Simulation summary

[r2SCAN] FeGdGe₂ [Cmcm, no. 63] (remark: doubtful: it relaxed to a cell whose proportions differ from the given one's by over 8%): formation energy from the elements = -0.41 eV/atom
[rev-vdW-DF2] ScSb3Se6 [R-3m]: relative energy taking the R3m atomic ordering with 17% unlike-species pairs as zero = 3.418 meV atom⁻¹
[MACE-MPA-0 (machine-learned potential)] Pd₃RuGe₂Si₂ [P4mm, no. 99], +0.75% biaxial strain in the (001) plane: average volume per atom = 14.9 Å³ per atom
[r2SCAN] InAu₄Sb₃ [Cmmm, no. 65], +1.5% biaxial strain in the (010) plane, other dimensions held: near-Fermi-level density of states (DOS, window half-width ≈ 0.2 eV) = 0.449 states/eV per atom, E_strained − E_unstrained = 6.524 meV atom⁻¹, avg. in-plane stress (+ = tension) = 2.852 GPa